* Y3Si2O8Cl (No. 62): r2SCAN meta-GGA formation energy per atom -3.51 eV per atom
* Zr2IrZn (P21/m): r2SCAN meta-GGA bulk resistivity times mean free path along the axis where the product is largest 32.7 ×10⁻¹⁶ Ω m²